Simulation summary

The reaction [C4H10O3P]* + Ru(dmbd)(CO)3 → [C4H10O3P]Ru(dmbd)(CO)2* + CO (Ru(dmbd)(CO)3 = tricarbonyl(2,3-dimethylbutadiene)ruthenium) at a full inhibitor layer of butylphosphonic acid (bound by BuPO3H2 + OH* → PC4H10O3* + H2O; 3.4 per nm²) on amorphous SiO2 surface with an OH density of 4.1 nm⁻² (1.45 nm² periodic slab model) was studied in r2SCAN+rVV10 (remark: not checked against measurements; one patch of a glass that a learned potential made; the slab has a lower form), where its ΔE_r for forming the adsorbed products from the non-interacting reactants equals 0.66 eV and its ΔE_r for non-interacting reactants going to non-interacting products equals 0.82 eV.